Simulation summary

Calculations on SrCaTa2N2O4 in Pm with DFT-PBEsol yield a bulk modulus of 162 GPa. Calculations on SmCuSb2 in P4/nmm, no. 129 with DFT-PBEsol yield a volume of 22.9 Å³/atom.